DFT-HSE06 gives substitutional nitrogen on the oxygen site in IGZO (P2/m) (Ga and Zn ordered in rows, charge +1, spin 1, on the O site with 2 Ga and 2 Zn at a mean 1.99 Å, about Cs symmetry, nucleus: Ga with 4 O at 1.87 to 2.19 Å and 1 N at 1.95 Å, 1.95 Å from the atom with the most spin) (remark: this charge is never the stable one) an e²qQ/h for ⁶⁹Ga of 12.0 MHz, an EFG asymmetry (V_xx − V_yy)/V_zz of 0.66, a site spin magnetisation (Voronoi-cell integration) of -0.007 electrons, a s-orbital spin population in the atom's PAW sphere of -0.010 electrons, an atomic p spin population ρ_p (PAW sphere) of -0.016 electrons and a d-orbital spin population in the atom's PAW sphere of 0.008 electrons.
r2SCAN on HSE06 geometries gives a vacancy–magnesium defect pair (Vac_N–Mg_Ga) in alpha-gallium nitride (charge +1, spin 1/2, about Cs symmetry, nucleus: Ga with 4 N at 1.93 to 1.98 Å, 3.06 Å from the atom with the most spin, mean of 2 alike, the lower in isotropic coupling's size of 2 such) (remark: this charge is never the stable one) an e²qQ/h for ⁶⁹Ga of 10.7 MHz and a site spin magnetisation (Voronoi-cell integration) of 0.004 electrons.